Simulation summary

zinc-blende aluminum arsenide, F_i, defect charge of -1; HSE06; F–As distance (2nd to 5th nearest As atoms): 2.93 Å; k_stretch(F–As) for the 2nd–5th closest As atoms to F: 2.0 eV/Å²; distance between F and its 6th closest As neighbour: 3.12 Å; k_stretch(F–As) for the 6th nearest As: 1.0 eV/Å²
SiO2 on Si0.75Ge0.25(001) strained to Si, O atom (bonded to 2 Si at 1.63 to 1.66 Å with an angle of 130°; 3.4 Å from the defect's centre; 0.8 Å into the amorphous SiO2 from the interface) at a Si dangling bond (backed by three Si) (charge 0; spin moment 1 μB; 0.8 Å into the Si0.75Ge0.25 from the interface) in a stack; HSE06 ΔSCF (remark: atoms' shifts narrowly missed their lab check; one small model of the interface; the alloy is an ordered stand-in; the mean of any spin-split line); O 1s binding energy shift with respect to the same atom without the defect: 0.00 eV
CaF2(111), reaction Ca* + 2 F* + H2(g) → Ca vacancy + CaHF(g) + HF(g) at a top Ca atom (originally bonded to 7 F), A = 1.52 nm² per surface cell; ωB97M-V//r²SCAN+rVV10 (remark: r2SCAN+rVV10 missed its lab check on which materials etch); ΔE_overall per atom removed: 8.76 eV
zinc-blende indium phosphide, N_P–Si_In center, charge +1, C3v symmetry, local vibrational mode: the highest of 6, mainly a stretch of Si-N; r²SCAN; Δω_harm (²⁸Si→³⁰Si at defect Si): -6.1 cm^-1; isotopic shift in harmonic frequency on replacing the defect's ¹⁴N with ¹⁵N: -14.8 cm^-1